amorphous SiO2 with 4.1 OH per nm², Mo(CO)6 adsorbed on a full inhibitor layer of trimethoxy(propyl)silane (bound by Si(nPr)(OMe)3 + H* → SiC5H13O2* + CH4O; 2.8 per nm²), less one molecule per cell,, 1.45 nm² cell, gas at 10 Pa | transition-state theory on rev-vdW-DF2//r²SCAN+rVV10 (remark: not checked against measurements; one patch of a glass that a learned potential made; the slab has a lower form; with estimated vibrations) | common logarithm of the fraction of sites occupied by the intact molecule at equilibrium at 250 °C, disregarding reactions: -7.9